First-principles data

MnPt3 [Pm-3m], on the lattice of MnFe3 by hybrid DFT (HSE06) → magnetic moment per atom 1.22 μB per atom; vs experiment: unstrained MnPt3 (Cu3Au type, Pm-3m): saturation moment per atom = 1.03 μB (77 K)
NaHgSbS4 [I-4] by DFT (PBEsol) → softest optical mode frequency at q = 0 (negative if unstable) 33.14 cm-1, mean electronic dielectric constant ε_∞ 5.241, orientationally averaged refractive index in the long-wavelength limit 2.289, refractive index difference n_e − n_o 0.035
RhZn [Pm-3m] by DFT (r2SCAN) → resistivity ρ at 300 K 4.6 micro-ohm cm
Sc3IrGa2Al3 [P-62m] by AM05 → formation energy from the elements -0.79 eV per atom